With PW6B95-D3(BJ)//ωB97X-D3(BJ), we obtain for the gas-phase formation of BBr2Cl and Al(CH3)2Br from BBr3 and Al(CH3)2Cl via ligand exchange (remark: not checked against measurements) a ΔH of reaction at 298 K of -10.1 kJ mol⁻¹.

With PBE0-D3(BJ)//ωB97X-D3(BJ), we obtain for the gas-phase protolysis V(N(CH3)2)4 + N2H4 → V(N(CH3)2)3(NH2NH) + HN(CH3)2 (remark: the same calculation in ωB97M-V missed its lab check on transition metals' reaction enthalpies) a ΔH of reaction at 298 K of 4.9 kJ mol⁻¹.

With r2SCAN-D4//ωB97X-D3(BJ), we obtain for the gas-phase oxidative addition Pt(acac)2 + CH3OH → PtH(CH3O)(acac)2 (acac: acetylacetonate) (remark: the same calculation in ωB97M-V missed its lab check on transition metals' reaction enthalpies) a ΔH of reaction at 298 K of 60.5 kJ mol⁻¹.

With PW6B95-D3(BJ)//ωB97X-D3(BJ) (ωB97X-V for some structures), we obtain for the gas-phase addition WOF4 + SiH3N(CH3)2 → W(N(CH3)2)(SiH3O)F4 (remark: not checked against measurements) a ΔH of reaction at 298 K of -84.5 kJ mol⁻¹.

Calculations on the gas-phase oxidative addition Ru(C2H5)Cp(CO) + HF → RuH(C2H5)CpF(CO) with PW6B95-D3(BJ)//ωB97X-D3(BJ) (remark: the same calculation in ωB97M-V missed its lab check on transition metals' reaction enthalpies; a species has a lower, rearranged form; the path may end in a higher isomer of the product) yield a ΔH of reaction at 298 K of 37.1 kJ mol⁻¹.

Calculations on the protolytic cleavage of a ligand from Co(CH2CHCH2)(CO)3 by (CH3)2NNH2 yielding Co(CH3N(CH3)NH)(CO)3 and CH3CHCH2 in the gas phase with PW6B95-D3(BJ)//ωB97X-D3(BJ) (remark: the same calculation in ωB97M-V missed its lab check on transition metals' reaction enthalpies) yield a ΔH of reaction at 298 K of 19.9 kJ mol⁻¹.

Calculations on the gas-phase oxidative addition MoHCp(CO)2 + CH3CH2I → MoH(C2H5)CpI(CO)2 with ωB97M-V//ωB97X-D3(BJ) (remark: this method missed its lab check on transition metals' reaction enthalpies) yield a ΔH of reaction at 298 K of -135.0 kJ mol⁻¹, a Gibbs free energy of the products relative to the reactants at 100 °C and 1 bar of -64.2 kJ mol⁻¹, a Gibbs free energy of the products relative to the reactants at 200 °C and 1 bar of -45.1 kJ mol⁻¹, a Gibbs free energy of the products relative to the reactants at 300 °C and 1 bar of -26.2 kJ mol⁻¹ and a Gibbs free energy of the products relative to the reactants at 400 °C and 1 bar of -7.4 kJ mol⁻¹.

Calculations on the gas-phase formation of SiI4 and HCl from SiClI3 and HI by protonolysis with r2SCAN-D4//ωB97X-D3(BJ) yield a ΔH of reaction at 298 K of 14.8 kJ mol⁻¹.

Calculations on the gas-phase ligand exchange MoH2(EtCp)2 + SiH3N(CH3)2 → MoH(N(CH3)2)(EtCp)2 + SiH4 with PW6B95-D3(BJ)//ωB97X-D3(BJ) (remark: not checked against measurements) yield a ΔH of reaction at 298 K of 71.2 kJ mol⁻¹.

With PW6B95-D3(BJ)//ωB97X-D3(BJ), we obtain for the gas-phase protolysis Sb(N(CH3)2)3 + HCOOH → Sb(N(CH3)2)2(HCOO) + HN(CH3)2 a ΔH of reaction at 298 K of -52.9 kJ mol⁻¹.

Calculations on the gas-phase abstraction Ti(CH3)2Cp2 + O → Ti(CH2)(CH3)Cp2 + OH with PBE0-D3(BJ)//ωB97X-D3(BJ) (remark: the same calculation in ωB97M-V missed its lab check on transition metals' reaction enthalpies) yield a ΔH of reaction at 298 K of -32.7 kJ mol⁻¹.

Calculations on the gas-phase protolysis Pt(CH3)2(cod) + HBr → Pt(CH3)(cod)Br + CH4 (cod: 1,5-cyclooctadiene) with PW6B95-D3(BJ)//ωB97X-D3(BJ) (remark: the same calculation in ωB97M-V missed its lab check on transition metals' reaction enthalpies) yield a ΔH of reaction at 298 K of -148.9 kJ mol⁻¹.

Calculations on the gas-phase protolysis Pt(acac)2 + (CH3)2NNH2 → Pt(CH3N(CH3)NH)(acac) + Hacac (Hacac: acetylacetone (enol), acac: acetylacetonate) with PBE0-D3(BJ)//ωB97X-D3(BJ) (remark: the same calculation in ωB97M-V missed its lab check on transition metals' reaction enthalpies) yield a ΔH of reaction at 298 K of 51.7 kJ mol⁻¹.

With PBE0-D3(BJ)//ωB97X-D3(BJ), we obtain for the gas-phase formation of WBr3Cl2 and HBr from WBr4Cl and HCl by protonolysis (remark: the same calculation in ωB97M-V missed its lab check on transition metals' reaction enthalpies; strong spin-orbit coupling is left out) a ΔH of reaction at 298 K of 4.2 kJ mol⁻¹.

Calculations on the gas-phase formation of TiH3F and BH2F from TiH2F2 and BH3 via ligand exchange with r2SCAN-D4//ωB97X-D3(BJ) (remark: not checked against measurements) yield a ΔH of reaction at 298 K of 92.3 kJ mol⁻¹.

Calculations on the gas-phase ligand exchange Ti(N(CH3)2)4 + Al(CH3)2Cl → Ti(N(CH3)2)3Cl + Al(N(CH3)2)(CH3)2 with ωB97M-V//ωB97X-D3(BJ) (remark: not checked against measurements) yield a ΔH of reaction at 298 K of -33.5 kJ mol⁻¹, a Gibbs free energy of the products relative to the reactants at 100 °C and 1 bar of -29.1 kJ mol⁻¹, a Gibbs free energy of the products relative to the reactants at 200 °C and 1 bar of -28.5 kJ mol⁻¹, a Gibbs free energy of the products relative to the reactants at 300 °C and 1 bar of -28.1 kJ mol⁻¹ and a Gibbs free energy of the products relative to the reactants at 400 °C and 1 bar of -27.8 kJ mol⁻¹.

Calculations on the gas-phase ligand exchange Sc(acac)3 + AlH3 → ScH(acac)2 + AlH2(acac) (acac: acetylacetonate) with PBE0-D3(BJ)//ωB97X-D3(BJ) (remark: not checked against measurements) yield a ΔH of reaction at 298 K of -10.9 kJ mol⁻¹.

With PBE0-D3(BJ)//ωB97X-D3(BJ), we obtain for the gas-phase protolysis Co(tmeda)Cl2 + H2O2 → Co(tmeda)(OOH)Cl + HCl (tmeda: tetramethylethylenediamine) (remark: the same calculation in ωB97M-V missed its lab check on transition metals' reaction enthalpies) a ΔH of reaction at 298 K of 73.2 kJ mol⁻¹.

Calculations on the gas-phase formation of IrH4F2 and BH2F from IrH3F3 and BH3 via ligand exchange with r2SCAN-D4//ωB97X-D3(BJ) (remark: not checked against measurements; a species has a lower, rearranged form; strong spin-orbit coupling is left out; a species is a high-lying quartet, not what would really form) yield a ΔH of reaction at 298 K of -141.5 kJ mol⁻¹.

Calculations on the gas-phase oxidative addition Ir(EtCp)(CO) + SiH2Cl2 → Ir(SiH2Cl)(EtCp)Cl(CO) with PW6B95-D3(BJ)//ωB97X-D3(BJ) (remark: the same calculation in ωB97M-V missed its lab check on transition metals' reaction enthalpies; strong spin-orbit coupling is left out) yield a ΔH of reaction at 298 K of -223.7 kJ mol⁻¹.

With CCSD(T)//ωB97X-D3(BJ), we obtain for the gas-phase oxidative addition CoCp(CO) + GeH4 → CoH(GeH3)Cp(CO) (remark: the same calculation in ωB97M-V missed its lab check on transition metals' reaction enthalpies) a ΔH of reaction at 298 K of -135.2 kJ mol⁻¹.

With PW6B95-D3(BJ)//ωB97X-D3(BJ), we obtain for the gas-phase formation of Nb(OH)2Cl3 and HCl from Nb(OH)Cl4 and H2O by protonolysis (remark: the same calculation in ωB97M-V missed its lab check on transition metals' reaction enthalpies) a ΔH of reaction at 298 K of -1.5 kJ mol⁻¹.

With CCSD(T)//ωB97X-D3(BJ), we obtain for the gas-phase formation of NbH4F and AlH2F from NbH3F2 and AlH3 via ligand exchange (remark: not checked against measurements) a ΔH of reaction at 298 K of 41.3 kJ mol⁻¹.

With r2SCAN-D4//ωB97X-D3(BJ), we obtain for the insertion PtCl2(CO)2(g) + SiHCl(g) → Pt(SiHCl2)Cl(CO)2(g) (remark: the same calculation in ωB97M-V missed its lab check on transition metals' reaction enthalpies) a ΔH of reaction at 298 K of -317.9 kJ mol⁻¹.